Computed values

AlN(0001), with NH2 on three in four of the top Al atoms and NH3 on the rest, tetrakis(dimethylamido)hafnium adsorbed, 1.00 nm² cell / optB88-vdW//r²SCAN+rVV10 (remark: not checked against measurements; the polar slab has an unscreened field) / molecular E_ads, negative for exothermic adsorption -0.98 eV
β-Si3N4(0001) surface with 6.0 NH2 groups and 6.0 NH groups per nm², etch step (*N)2(*NH)SiF + HF(g) → (*N)2SiF2···*NH2 (HF adding across the Si-N back bond (to *NH); biaxially strained by -4%), simulation box with 1.38 nm² in-plane area / r²SCAN+rVV10 (remark: not checked against measurements) / E_ads = E(surface + reactant) − E(surface) − E(reactant) -0.52 eV / ΔE (separated reactants → product) 0.22 eV
bare TiN(100) surface, reaction Ru(tmm)(CO)3 → C7H5O3Ru* + H* (by C-H scission, with the H going to the surface's N; Ru(tmm)(CO)3 = tricarbonyl(trimethylenemethane)ruthenium), 1.16 nm² of surface per supercell / optB88-vdW//r²SCAN+rVV10 (remark: r2SCAN+rVV10 missed its lab check on barriers) / transition-state energy relative to the adsorbed state 1.75 eV / ΔETS (vs. separated reactants) 0.49 eV
third transition state of the Si-Ge bond rupture mechanism in the wet etching of SiGe by aqueous OH⁻ (cluster model SiH(OH)2-GeH3), 3 further explicit waters, etchant at 1 mol/L, associative path; at this point: H transfer / B3LYP-D4/C-PCM / internuclear distance of the scissile Si–Ge bond to the leaving group 4.102 angstrom / imaginary frequency magnitude 1361 cm^-1